DFT results

| Crystal | Space group | Case | Theory | Result |
|---|---|---|---|---|
| ordered W₀.₅Mo₀.₅Se₂ | P6̄m2, hexagonal | neutral native molybdenum interstitial (Moᵢ), 24-atom supercell | r2SCAN+rVV10 | maximum displacement of a host atom from its unrelaxed position 0.142 angstrom |
| KNO₂ | P2₁/c, monoclinic | (001) surface plane, 16.8 Å thick | r²SCAN | surface energy 0.14 J/m² |
| WTaSe₃Te | P3m1, trigonal | - | HSE12s | DOS near EF (about ±0.4 eV) 0.339 states/eV per atom |
| ordered Sn₂HgSe₁.₅Te₁.₅ | Pm, monoclinic | - | PET-MAD-S 1.6 (machine-learned potential) | ΔEf -0.29 eV atom⁻¹ |